At the r2SCAN+U+rVV10 level, KVSi2O6 (Pnma, orthorhombic) shows a net magnetic moment of 0.00 μB/atom.
According to DFT (LDA), ScTaMn4 (F-43m, cubic) (remark: the magnetic order is undecided) has a net magnetic moment of 0.32 μB/atom.
At the DFT-r2SCAN level, Be3WN4 (P6_3mc, hexagonal) shows a net magnetic moment of 0.00 μB/atom.
At the r2SCAN+rVV10 level, NiSb2Te5 (P-1, triclinic) shows a net magnetic moment of 0.00 μB/atom.
At the DFT-r2SCAN level, CrMn (Pm-3m) shows a net magnetic moment of 0.36 μB/atom.
According to DFT-r2SCAN, Sc2MoO6 (P321, trigonal) has a net magnetic moment of 0.00 μB/atom.
According to DFT-r2SCAN, AlSi (P-3, trigonal) has a net magnetic moment of 0.00 μB/atom.
According to DFT-PBEsol, Be2B6O11 (P-1, triclinic) has a net magnetic moment of 0.00 μB/atom.